First-principles data

compound	space group	case	method	remark	result
LiSn2BrCl4	C2/m	Br vacancy	r2SCAN+rVV10 with HSE06 band edges	By its imaginary polar vibration the perfect crystal would distort at 0 K, and these numbers are for the undistorted form	(-1/+1) level relative to the valence band maximum 2.29 eV; (-1/+1) level's depth below the conduction band minimum 1.14 eV
Fe₄Zr₄Si₇	I4/mmm	(110) surface, terminated by a half-occupied layer of Si, with a half-occupied layer of Fe, a half-occupied layer of Si and 2 Si beneath	DFT-r2SCAN	-	average surface stress (f_xx + f_yy)/2 (positive in tension) 0.4 N/m
Sc₅SeS₅	C2/m	(001) surface, terminated by a half-occupied layer of S, with Sc, S and Sc beneath	DFT-r2SCAN	-	surface energy per unit area 0.94 J/m²
Ga₂CaSe₄	Fddd	Se vacancy (V_Se), 32h position, fractional coordinates 0.0, 0.25, 0.66	DD-RSH-CAM	further charges may be stable	(0/+2) level relative to the valence band maximum 1.69 eV; (0/+2) level's depth below the conduction band minimum 1.85 eV; (-1/0) level relative to the valence band maximum 2.77 eV; (-1/0) level's depth below the conduction band minimum 0.76 eV; (-2/-1) level relative to the valence band maximum 2.89 eV; (-2/-1) level's depth below the conduction band minimum 0.64 eV
SrBa₂Sb₂	P2₁/c	(100) surface, Sr-terminated, with Sb beneath, from the bulk band edges	r2SCAN+rVV10	-	VBM depth below vacuum 3.64 eV
LaIn₀.₃₇₅Y₀.₆₂₅O₃	Pnma	random solid solution	DFT-HSE06	-	theoretical VBM–CBM gap 5.45 eV
Cd₃HgTe₄	P4̄3m	La substitutional on Hg (La_Hg), Δμ at the growth limit of lowest defect ΔH_f	r2SCAN+rVV10 with HSE06 band edges	-	defect formation energy ΔH_D,q (q = +1, E_F = E_V) 1.00 eV; defect formation energy ΔH_D,q (q = 0, E_F = E_V) 2.12 eV
BiPS4	Ibca	(011) surface, ending in 2 S over BiS3, from the bulk band edges	r2SCAN+rVV10	-	VBM depth below vacuum 6.24 eV
Mn₃YBa₄O₁₂	R3̄m	(011̄2) surface, BaO-terminated, with Ba beneath	DFT-r2SCAN	-	average surface stress (f_xx + f_yy)/2 (positive in tension) 0.7 N/m
elpasolite AgCs₂SbCl₆	-	(100) surface, terminated by a half-occupied layer of Cs₂Cl₂, with AgSbCl₄ beneath, from the bulk band edges	r2SCAN+rVV10	-	CBM depth below vacuum 2.47 eV
Eu₄OBr₆	P6₃mc	(112̄0) surface, terminated by Br (out of EuBr₂), with EuBr (out of EuBr₂) and Eu₂OBr₂ beneath, from the bulk band edges	r2SCAN+rVV10	-	VBM depth below vacuum 3.37 eV
CrYO₃	Pnma	(121) surface, O-terminated, with 3 O beneath	r2SCAN+U	-	surface energy per unit area 1.71 J/m²